Within PBEsol, Ga incorporated on the Ge sublattice in chalcopyrite CaGeN2 (1/8 substitution) is found to have a substitution energy E_sub of 1.44 eV.
beta-InSe (space group P63/mmc) was studied in PBEsol+D3, where its formation enthalpy equals -0.52 eV per atom. Experiment gives InSe (phase not stated) a formation enthalpy of -28 kcal/mol (298 K).
The (11-20) surface of CaCdF4 (space group R-3m) (5.7 Å film) was studied in HSE06@PBE, where its E_vac − E_VBM equals 8.42 eV.
Al substituting for Si in ThSiS (space group I4/mmm) (1 in 10) was studied in r2SCAN (remark: doubtful), where its substitution energy E_sub equals 0.60 eV.
rock-salt SnTe was studied in PBEsol, where its unit-cell edge length a equals 6.292 Å. Experimentally, SnTe (Fm-3m) has a = 6.298 Å (cubic).
Within r2SCAN+rVV10, a (10-10) slab of C14 HfCr2 (d_slab = 8.6 Å) is found to have a mean density of states in a window of roughly ±0.2 eV centred on EF of 1.037 states/eV per atom.
In2GaAlN4 (space group Pm, #6) was studied in GFN1-xTB (tight binding), where its average volume per atom equals 14.7 A^3/atom.
A 2D form of 2H-WTe2 (space group P63/mmc, #194) (2-layer slab) was studied in PBE, where its E_vac − E_VBM equals 4.71 eV.
Within PBE, WRuO4 (space group Cmmm) is found to have a bulk elastic modulus of 249 GPa.
Within PBEsol, a neutral missing Cs atom in Cs2LiInCl6 (space group Fm-3m, #225) (calculated in a cell of 30 atoms) (remark: doubtful) is found to have a net magnetic moment of the simulation cell (spin only) of 0.096 μB and a largest single-site spin moment (m_max) of 0.013 μB.
Mg2Cd2Zn2S5O (space group Cm) was studied in PBE, where its hole effective mass mh* harmonically averaged over directions equals 0.563 m_e and its ΔE_mix vs. Cmc21 MgCdZnO3 and Cmc21 MgCdZnS3 equals 32.04 meV atom⁻¹.
GaBP2 (space group R3m, #160) was studied in PET-OMAD-S (machine-learned potential), where its arithmetic mean of the Voigt and Reuss shear moduli equals 65.88 GPa and its Hill Young's modulus EH equals 164.5 GPa.